Q: What does r2SCAN give for Zr substituting for Ti in HfTiInN in P-3m1 (1 in 8)?
A: The lattice constant a is 3.176 Å, the lattice constant c is 14.45 Å, the mean distance from the doped site to its 3 nearest neighbours is 2.231 Å and the change in volume per atom is 1.284 %.

Q: What does PET-OMat-S (machine-learned potential) give for WNb₄Ge₃ in I4/mcm?
A: The shear modulus (Hill average) is 94.90 GPa, the Young's modulus (Hill average) is 243.2 GPa, the elastic constant C11 is 346.3 GPa, the elastic constant C12 is 124.0 GPa, the elastic constant C13 is 104.8 GPa and the elastic constant C33 is 311.8 GPa.